Calculated properties

formula  system  method  remark  shortest bond from adsorbate O to surface Zr [Å]  shortest bond from adsorbate C to surface O [Å]  shortest hydrogen bond (O-H···O, from the adsorbate's H to the acceptor) [Å]  largest change in C-O bond length on adsorption [Å]  largest change in O-H bond length on adsorption [Å]  largest change in C-C bond length on adsorption [Å]
acetic acid adsorbed on bare monoclinic ZrO2(001)  coverage 0.93 per nm², intact  r2SCAN+rVV10  the surface is metastable, as it has a lower form; a bond of the surface opens  2.00  1.40  2.19  0.145  0.009  0.008